Simulation summary

[PBEsol+DMFT] rhombohedral vanadium diselenide (R3m): max. long-lived d moment (PM state) = 0.583 μ_B, instantaneous d-shell moment (maximum over sites) = 1.872 μ_B, mass enhancement factor = 1.609
[PBEsol+D3] monoclinic Cu2HgIn2S5 (Cm): mean atomic volume = 21.3 A^3/atom
[HSE06] tetragonal VNb2Mn3 (P4/mmm), fixed TaNb2Mn3 cell (remark: without LO-TO splitting): highest phonon wavenumber at q = 0 (without LO–TO splitting) = 334 1/cm
[HSE06] tetragonal Ba2Mn3As2O2 (I-4m2): net magnetic moment μ = 0.56 μB per atom
[r2SCAN] MoPt (Amm2) (remark: without LO-TO splitting): highest phonon wavenumber at q = 0 (without LO–TO splitting) = 224 1/cm
[SevenNet-0 (machine-learned potential)] trigonal Hf2Ti2CN3 (P-3m1): elastic modulus C44 = 109.0 GPa, Poisson's ratio (Voigt–Reuss–Hill average) = 0.324, speed of sound (longitudinal, polycrystalline) = 6.816 km s⁻¹, transverse wave speed cT in a polycrystalline solid = 3.474 km s⁻¹, Debye temperature from elastic constants = 521.6 K
[PBEsol] L10 MnPd (P4/mmm), +1% [001] uniaxial strain: net magnetic moment μ = 0.00 μB per atom
[PBEsol] triclinic LiLa2TaS4O2 (P1): CBM effective mass = 0.83 m₀